Calculated properties

## m-ZrO2, Sc atom occupying a Zr lattice site adjacent to a Ca atom occupying a Zr lattice site
r2SCAN results
remark: the host may rearrange around Ca_Zr–Sc_Zr(-1)
transition level above valence band (-1/-3): 0.86 eV

## Cu2CdSiSe4 (space group Pmn21, #31), Li atom occupying a Cd lattice site
HSE06 results
transition level above valence band (0/-1): 0.07 eV
transition level below conduction band (0/-1): 1.50 eV

## MgGeN2 (space group Cm), C on N's site, site 2a at 0.2 0 0.09
HSE06 results
transition level above valence band (0/-1): 1.17 eV
transition level below conduction band (0/-1): 1.59 eV

## ferroelectric orthorhombic HfO2, Y atom occupying a Hf lattice site
HSE06 results
transition level above valence band (0/-1): 0.59 eV
transition level below conduction band (0/-1): 5.50 eV